Q: What does DFT-HSE06 give for an added F atom (bonded to 2 Al at 1.78 to 1.87 Å with an angle of 132°; 1.8 Å into the amorphous Al2O3 from the interface) at an O vacancy with added F (charge +1; 1.8 Å into the amorphous Al2O3 from the interface) in a stack of amorphous Al2O3 on an amorphous In3GaZn2O8 substrate (remark: one small model of the interface; includes a wider rearrangement of the stack)?
A: The intrinsic-atomic-orbital (IAO) charge of F (ground state) is -0.48 e.

Task: estimate the DFT-HSE06 result for an added F atom (bonded to 2 Si at 1.68 to 1.77 Å with an angle of 167°; 0.3 Å into the amorphous SiO2 from the interface) at a regular Si-Si bond with added F (charge +1; 0.2 Å into the amorphous SiO2 from the interface) in a stack of SiO2/Si(001) (remark: one small model of the interface).
Answer: intrinsic-atomic-orbital (IAO) charge of F (ground state) -0.45 e